Calculations on the band of the antisymmetric N-C stretch of CH2 bonded to C and N (mixed with the skeletal bend at CH2 bonded to two C; one mode per cell) at the reacting site after the step O-H* + SiMe3(NC4H8) → O-SiMe2(NC4H8)* + CH4 on α-cristobalite SiO2(101) with 4.9 single silanols per nm² (1.6 nm² cell) with DFT (PBEsol) (remark: not checked against measurements; the product may have lower forms; rough, from few k-points) yield an in-plane IR intensity per cell (x + y) of 70 km/mol.